Task: estimate the a tunnelling model on HSE06 + spin-orbit coupling result for P for Ge in the film (site 6, with 7 Ti, 1 Ge and 1 Si as neighbours) at a contact of amorphous Ti0.50(Si,Ge)0.50 on Si0.5Ge0.5, sample 4.
Answer: log10 of the contact resistivity in Ω cm² -8.66

Task: estimate the r²SCAN (our DFT code, unrelaxed, k points: 4, spin orbit: False) result for Sb for Si in plane 1 (site 1, with 3 Ti and 3 Si as neighbours) at a contact of amorphous Ti0.50Si0.50 on Si, sample 11.
Answer: segregation energy from the bulk -1.26 eV and shift of the electron barrier -0.04 eV

Task: estimate the PET-MAD (a learned potential) result for O on Ti(0001) exposed to 100 L O$_2$ at 350 K.
Answer: adsorption energy of the last O atoms -6.80 eV and mean O adsorption energy -7.11 eV

Q: What does HSE06 (VASP, on a learned potential's structure, mesh: 2) give for the hop of phosphorus along Si(III)-O-Si(IV) at the interface between silicon (110) and SiO$_2$ (structural model C, across site 5 with a bond angle of 132° at O)?
A: The formation energy relative to the atom in crystalline Si is 2.43 eV.

Q: What does LDA (SIESTA, unrelaxed, basis: single-ζ polarised, mesh ang: 24, reach ang: 9, transmission mesh ang: 90) give for the Ru (10$\bar{1}$1) GB decorated with O on the dilated substitutional site?
A: The specific resistance is 0.738 fΩ m².

Task: estimate the kinetic Monte Carlo on r²SCAN (VASP) result for the oxygen left on a one-atom-thick platinum overlayer on the (0001) face of ruthenium by an exposure of 1 L to O$_2$ at 450 K.
Answer: oxygen coverage 0.00 ML

Q: What does CCSD(T) at the basis limit give for the insertion of CHF into the H$_3$Si–SiH$_3$ bond?
A: The insertion barrier is 10.02 kJ/mol, the reaction energy is -340.07 kJ/mol and the singlet-triplet gap of the attacker is 66.52 kJ/mol.

Q: What does r²SCAN (VASP, on a learned potential's structure, coarse mesh, spin orbit: True) give for a Σ5 (210) grain boundary in iridium with sulfur replacing the host atom at the spacious site?
A: The segregation energy per defect is -2.17 eV.